HISS gives a Sc-for-Ga substitution neighboring the N self-interstitial in wurtzite GaN [#186] (net spin 1 μB at charge +2 and 2 μB at charge +1) a ΔQ (+2/+1) of 3.45 amu^½ Å and a ΔR$_{max}$ between charge states +2 and +1 of 0.53 angstrom.
DFT-r2SCAN gives a free-standing 1.24 nm thick (010) film of TiSi2 [Fddd] (with a the shortest axis and c the longest, 18 atomic layers, both faces Si-terminated and cut 0.72 Å above the next Ti layer, with 4.9 N atoms/nm² adsorbed in an ordered layer on the top face, 300 K, current along [100], by projection on atomic spheres) (remark: partly reconstructed from the ideal cut) a fraction of the ballistic conductance carried by layer 18 from the top (Si) of 3.0 %.
HSE06//r2SCAN+rVV10 predicts that the reaction Br(surface) + HF(g) → F(surface) + HBr(g) on (2×1) Si(100) with Br on every dimer atom, one each, after 3.4 nm⁻² of the Br is displaced by F (1.18 nm² cell) (remark: r2SCAN+rVV10 missed its lab check on metals) has an average ΔE of reaction over the coverage range from zero to the present coverage of -0.21 eV and an average ΔE of reaction over the coverage range from 1.7 per nm² to the present coverage of -0.19 eV.
RPBE//r2SCAN+rVV10 gives the etch step (*Ge)2(*GeF)GeF → the surface without it + GeF2(g) (GeF2 leaving, with its neighbour's F; once the site has reacted with 1 F2) on bare Ge(100) with tilted surface dimers in a p(2×2) arrangement (1.28 nm² cell) (remark: r2SCAN+rVV10 missed its lab check on barriers; a lower path may exist; a structure isn't fully relaxed; for the first to leave a perfect terrace; it's only for a move to another site; its electronic state is in doubt; the saddle may be that of another motion) an energy barrier of 1.72 eV and a reverse barrier height referenced to the adsorbed products of 0.19 eV.
r2SCAN on r2SCAN+rVV10 geometries gives a Sn atom (bonded to 2 Cl, and to Si of the surface) of intact adsorbed SnCl4 on bare CoSi2(111), ending in a Si-Co-Si trilayer (coverage 0.91 per nm²) (remark: partly dissociated, with a bond stretched by over 18%; at best metastable, as a reacted form is lower) a Q$_{Bader}$ of Sn (ground state) of 1.33 e, a q$_{Bader}$(Sn) with the core hole (hole charge included) of 1.40 e and a core-hole-induced increase in the adsorbate's Bader electron count (overestimates CT) of 0.81.
DFT-r2SCAN predicts that Ca-Hf co-doped wurtzite AlN with 8.33% Ca and 8.33% Hf on the cation sites ((0001) film at -2% biaxial strain, one quasi-random Al40Ca4Hf4N48 cell, uniform polarization reversal through the layered hexagonal structure) (remark: the same calculation in r2SCAN+rVV10 missed its lab check; real films switch at far lower fields) has an intrinsic coercive field from the maximum slope of the switching path, forward of 41.2 MV/cm and an intrinsic coercive field from the maximum slope of the switching path, backward of 39.3 MV/cm.
HSE06 ΔSCF on r2SCAN+rVV10 geometries gives a C atom (in a molecule with no bond to the surface; bonded to H, 2 C and Ru; one of 5 alike) of intact adsorbed (2,4-dimethylpentadienyl)(ethylcyclopentadienyl)ruthenium on α-cristobalite SiO2(101) with 4.9 single silanols per nm² (coverage 0.61 per nm²) (remark: not checked against measurements) a core-level C 1s binding-energy shift (relative to C bonded to H, 2 C and Ru in gaseous Ru(EtCp)(dmpd), a mean over 5 such atoms) of 0.34 eV.
PBEsol ΔSCF on r2SCAN+rVV10 geometries predicts that a surface O atom (bonded to H and Hf, and to Cu of the adsorbate; 0.1 Å above the adsorbate-free surface's top heavy atom) beside the adsorbed product of the step O-H* + Cu(hfac)(vtms) → O-Cu(vtms)* + Hhfac (vtms = vinyltrimethylsilane) on hydroxylated monoclinic HfO2(-111), with 2.3 terminal OH and 2.3 bridging OH per nm² (coverage 0.76 per nm²) (remark: its lab check passed, but had no case like this; the product may have lower forms) has an O 1s core-level binding energy (CLBE, from the surface's pre-adsorption vacuum level, aligned to one measured peak) of 536.60 eV and an O 1s binding energy shift relative to the substrate peak of 1.25 eV.
r2SCAN ΔSCF on r2SCAN+rVV10 geometries predicts that a surface N atom (bonded to 2 Si, and to C of the adsorbate; 0.3 Å below the adsorbate-free surface's top heavy atom) beside intact adsorbed RuCp2 on β-Si$_3$N$_4$ (0001) surface without adsorbates (coverage 0.67 per nm²) (remark: its lab check passed, but had no case like this; the surface is metastable, as it has a lower form; partly dissociated, with a bond stretched by over 18%) has a N 1s core-level binding energy (CLBE, from the surface's pre-adsorption vacuum level, aligned to one measured peak) of 402.89 eV, a N 1s binding energy shift relative to the substrate peak of 0.26 eV, an initial-state contribution to the N 1s core-level shift relative to the substrate peak of 0.20 eV and a core-hole screening contribution to the N 1s BE shift relative to the substrate signal of 0.06 eV.
r2SCAN+rVV10 on rescaled r2SCAN geometries predicts that S migration by the interstitial mechanism in Ta [P42/mnm] (remark: not checked against measurements) has a 3D migration energy barrier E$_m$ without zero-point correction of 1.19 eV and a migration energy E$_m$ for three-dimensional diffusion including r2SCAN ZPE of 1.18 eV.
a mean-field microkinetic model on RPBE//rev-vdW-DF2 (worse than guessing on published processes) gives thermal rhodium ALD on Rh(211) (pulse sequence: CpRh(CH2=CHCH=CH2) → O$_3$ → H$_2$) (doses: 10 Pa for 2 s then 100 Pa for 10 s then 100 Pa for 10 s, with 5 s purges) (remark: this model missed its lab check; every site acts as a step edge in the model; the precursor already loosens a ligand as it lands; the model has no sink for the precursor's carbon, so any that stays limits growth; saturation is unsure, as dense layers rebuild the surface; self-limited growth) a net number of Rh atoms deposited per unit area per cycle at 200 °C of 3.0 atoms/nm² and a net number of Rh atoms deposited per unit area per cycle at 300 °C of 2.5 atoms/nm².
HSE06 on r2SCAN geometries predicts that interstitial Zn at the core of the 30° Shockley partial dislocation with Al core atoms in AlAs [#216] (Burgers vector 1/6⟨112⟩, line along ⟨110⟩, glide plane (111), core structure: glide set, with its core atoms paired along the line, one defect per 16.1 Å of line) (remark: the same calculation in r2SCAN missed its lab check in Si; includes the potential of a charged line, which depends on the cell) has a defect–dislocation binding energy at E$_F$ = E$_V$ + 0.86 eV, positive for attraction of 1.17 eV and a defect–dislocation binding energy at E$_F$ = E$_V$ + 1.83 eV, positive for attraction of 1.06 eV.
DFT-HSE06 predicts that a Si-for-Zr substitution neighboring a Si-for-Zr substitution in monoclinic ZrO$_2$ [#14] (in its lowest form at each charge) (remark: not checked against measurements) has a relaxation volume in charge state +1 with the Fermi level at the valence band maximum of -6.8 Å³ and a trace of the relaxation volume tensor for q = +1, E$_F$ at the CBM of -7.4 Å³.
B3LYP-D4/C-PCM gives the second transition state in the aqueous cleavage of the Si-O bond of Si(OH)3-OPO(OH)2 (a cluster model of phosphosilicate glass) by HF2⁻ with NH4⁺ (3 further explicit waters, etchant at 1 mol/L, its parts already together, associative path; at this point: Si-O breaks and H transfer) a Si–O distance to the leaving group of 2.242 angstrom and a magnitude of the imaginary vibrational frequency of 150 cm^-1.
unimolecular rate theory on r2SCAN-D4//PBE0-D3(BJ) gives gaseous CH2CCHNCH2 (10 Pa in 100 Pa of N2) (remark: the same calculation in ωB97M-V missed its lab check on main-group rates; faster routes may be missing) a common logarithm of the upper bound to the total one-step unimolecular thermal decomposition rate in s⁻¹ at 100 °C of -15.9, a common logarithm of the upper bound to the total one-step unimolecular thermal decomposition rate in s⁻¹ at 200 °C of -9.0, a common logarithm of the upper bound to the total one-step unimolecular thermal decomposition rate in s⁻¹ at 300 °C of -4.7, a common logarithm of the upper bound to the total one-step unimolecular thermal decomposition rate in s⁻¹ at 400 °C of -1.8 and a lower bound on decomposition temperature T$_{dec}$, defined by a total one-step unimolecular rate of 0.01 s⁻¹ of 390 °C.
ωB97X-D3(BJ) gives the activated complex of the gas-phase reaction in which SiHCl$_3$ silylates MoO$_2$I$_2$ to yield MoO$_2$(SiCl$_3$)I and HI (singlet path) a length of the developing hydrogen–iodine bond of 1.69 angstrom and a Mayer's bond order for the nascent hydrogen-iodine bond of 0.67.
HISS gives a near-interface Ge DB (three Ge back bonds) with extra Cl in GeO$_2$/Ge(001) (0.8 Å into the Ge from interface 1) (remark: one site in one model; shallow levels aren't counted; a lower structure may be missing) a defect charge stable across the Ge bandgap of 0.00 e.
DFT-r2SCAN gives an O atom (bonded to 3 Ga; 2.80 Å from the defect) at an O vacancy (charge +2; the missing O was bonded to 3 Ga; nearest metals Ga at 2.0 Å, Ga at 2.1 Å, Ga at 2.7 Å, Ga at 2.7 Å and Zn at 3.2 Å) in gallium zinc oxide (amorphous, 5 Ga per 1 Zn) (remark: such values missed their lab check; a learned potential made the glass) a ¹⁷O quadrupolar coupling constant C_Q of 6.19 MHz and an asymmetry parameter of the nuclear quadrupole interaction of 0.47.
PBEsol at r2SCAN's lattice gives a Li-for-Ga substitution neighboring a N-for-O substitution in beta-Ga$_2$O$_3$ (charge +2, at a 3-fold site of O and a 4-fold site of Ga, C1 symmetry, local vibrational mode: the 3rd highest of 3) (remark: its lab check passed, but had no case like this; may lie within the host's longitudinal optical band) a harmonic frequency calculated in the 80-atom host supercell with one k-point of 804 cm^-1.
r2SCAN+rVV10 predicts that a shorted metal-ferroelectric-metal structure of Pca2_1 Hf$_{0.5}$Zr$_{0.5}$O$_2$(111) with Ru(0001) as top and bottom electrodes (6 cation planes thick, ordered alloy, hcp Ru strained to fit the film, abrupt single-domain model, polarization counted from cubic fluorite, polarized from bottom to top, with one added O atom just under cation plane 6 from the bottom (by its place in the cubic fluorite), one per 45 Å², neutral cell, planes counted from the interface that the polarization points away from) (remark: not checked against measurements; the added atom left the layer that it was put in) has a cation ⟨q$_{Bader}$⟩ in cation layer 1 of 2.57 e, a cation ⟨q$_{Bader}$⟩ in cation layer 2 of 2.67 e, a cation ⟨q$_{Bader}$⟩ in cation layer 3 of 2.67 e, a cation ⟨q$_{Bader}$⟩ in cation layer 4 of 2.67 e, a cation ⟨q$_{Bader}$⟩ in cation layer 5 of 2.67 e and a cation ⟨q$_{Bader}$⟩ in cation layer 6 of 2.57 e.
ωB97M-V//ωB97X-D3(BJ) gives the exchange reaction NbI$_5$(g) + Al(C$_2$H$_5$)$_3$(g) → Nb(C$_2$H$_5$)I$_4$(g) + Al(C$_2$H$_5$)$_2$I(g) (remark: not checked against measurements; one step's saddle wasn't found in DFT) a TS enthalpy at 298 K relative to separated reactants (singlet pathway, step 1 of 2) of -29.7 kJ mol⁻¹.
r2SCAN+rVV10//rev-vdW-DF2 gives SiHCl$_2$ adsorbed on the silicon-terminated (112) face of tetragonal WSi$_2$ already covered with 14.5 oxygen atoms per square nanometer (1.24 nm² cell) (remark: the same calculation in rev-vdW-DF2 missed its lab check on clean surfaces; the surface itself rearranges; the layer rearranges into a higher form than its reference, and a lower one may exist; an adsorbed state may be short-lived; the layer has a lower arrangement that the search missed; may include a further rebuilding of the surface) a formation energy taking HCl(g), SiH$_4$(g) and H$_2$(g) as reference states of -0.96 eV and a ΔE$_{ads}$ relative to the clean surface (positive = weaker adsorption) of 1.83 eV.
rev-vdW-DF2 predicts that the reaction NO* → N* + O* on Al/Ru-terminated RuAl(110) (remark: not checked against measurements) has a ΔE$_{rxn}$ (species adsorbed separately) of -2.20 eV.
r2SCAN-D4/SMD//B3LYP-D4 predicts that Hf(OH)F$_2$–OHf(OH)$_3$ + H2O (aqueous Hf–O cleavage, HfO$_2$ cluster model) (3 further explicit waters, in pure water, hydrolysis) (remark: this method missed its lab check; the change with temperature is unreliable; the metal has fewer neighbors than in many solids, so may react far more easily than its film; the metal may hold too few waters; ωB97M-V's barriers on metals are below measured ones; forms with a further bridge, which can be much lower, were left out) has a log₁₀(k$_{TST}$/s⁻¹) per bond (pure H₂O, 80 °C) of 4.5 and a log₁₀(k$_{TST}$/s⁻¹) per bond (pure H₂O, 160 °C) of 5.9.
DFT-r2SCAN gives Na diffusing by the vacancy mechanism in PtAl$_2$ [#225] (on Al's site, paired with a vacancy of Al) (remark: not checked against measurements; activation energies built on it missed their lab check) an activation energy for migration in three dimensions of 1.00 eV and an energy of the highest solute–vacancy exchange transition state above the lowest-energy solute–vacancy pair of 1.00 eV.
DFT-r2SCAN predicts that an O atom (bonded to 3 In; 2.86 Å from the defect) at interstitial H (charge -1; as H on metal; nearest metals In at 1.9 Å, In at 2.0 Å, In at 2.9 Å, In at 3.1 Å and In at 3.3 Å) in indium zinc oxide (amorphous, 5 In per 1 Zn) (remark: such values missed their lab check; a learned potential made the glass; usually not the lowest form at this charge; includes a lasting rearrangement of the glass) has a ¹⁷O quadrupolar coupling constant C_Q of 4.47 MHz and an asymmetry parameter of the nuclear quadrupole interaction of 0.65.
r2SCAN ΔSCF on HSE06 geometries predicts that a Si atom (bonded to 4 O at 1.60 to 1.68 Å; 3.9 Å from the defect's centre; 2.6 Å into the amorphous SiO2 from the SiO2/Hf0.5Zr0.5O2 interface nearest the channel's lower face) at interstitial H (charge +1; 2.8 Å into the amorphous SiO2 from the SiO2/Hf0.5Zr0.5O2 interface nearest the channel's lower face) in a stack of Hf$_{0.5}$Zr$_{0.5}$O$_2$/SiO$_2$/(001) Si heterostructure (remark: atoms' shifts narrowly missed their lab check; one small model of the interface; the frozen core made Si's shifts 12% too large in test molecules) has a Si 2p core-level shift (CLS) referenced to the same atom in the defect-free cell of 0.24 eV.
LAK on r2SCAN geometries predicts that an O atom (bonded to 2 Ga and 1 Zn; to 2 Ga without the defect; 3.27 Å from the defect) at interstitial H (charge +1; as a hydroxyl; nearest metals Ga at 2.3 Å, Ga at 2.4 Å, Ga at 2.6 Å, Ga at 3.3 Å and Ga at 3.3 Å) in gallium zinc oxide (amorphous, 2 Ga per 1 Zn) (remark: such values missed their lab check; a learned potential made the glass) has a ¹⁷O quadrupolar coupling constant C_Q of -5.97 MHz.
DFT-r2SCAN gives a Ga atom (bonded to 4 O; 3.16 Å from the defect) at an O vacancy (charge 0; the missing O was bonded to 2 In, 1 Ga and 1 Zn; nearest metals In at 1.7 Å, In at 1.9 Å, Zn at 2.6 Å, Ga at 3.2 Å and Ga at 3.3 Å) in a-In–Ga–Zn–O with cation ratio In:Ga:Zn = 5:1:3 (remark: not checked against measurements; a learned potential made the glass; with the core hole its sign may differ) a Ga 1s binding energy shift in the initial-state approximation, relative to the Ga mean in the pristine film of 0.11 eV and a Ga 1s BE shift (initial state only, same atom, defective minus pristine) of -0.04 eV.
DFT-HSE06 predicts that an O vacancy with added 2 H near the interface of SiO2 on Si0.75Ge0.25(001) strained to Si (0.3 Å into the Si0.75Ge0.25 from interface 1) (remark: one site in one model) has a total spin moment in charge state +2 of 0.00 Bohr magnetons.
RPBE predicts that C diffusion along the Mo(110)/Ta-terminated WC-type TaN(0001) coincidence interface (matched at 15:14 surface cells, rotated by 0.4°, TaN strained by 1.4% and -0.7%) (remark: the same calculation in r2SCAN missed its lab check; an idealized interface) has a ΔE$_{seg}$ (reference: most stable solute site in bulk Mo, negative = segregation favored) of -1.99 eV.
DFT-r2SCAN gives an O atom (bonded to 4 In; 3.24 Å from the defect) at an O vacancy holding one H (charge -1; as H on metal; the missing O was bonded to 4 In; nearest metals In at 2.0 Å, In at 2.3 Å, In at 2.3 Å, In at 2.3 Å and In at 3.6 Å) in amorphous In-Ga oxide (In:Ga = 3:1) (remark: not checked against measurements; a learned potential made the glass; it may ionize in a larger cell; metals trap two of the electrons, and in HSE06 such forms are almost never as stable as charge +1; without the cell's charged background, about 0.2 eV higher per unit of positive charge; with the core hole its sign may differ) an O 1s binding energy shift in the initial-state approximation, relative to the O mean in the pristine film of -0.19 eV and an O 1s BE shift (initial state only, same atom, defective minus pristine) of 0.06 eV.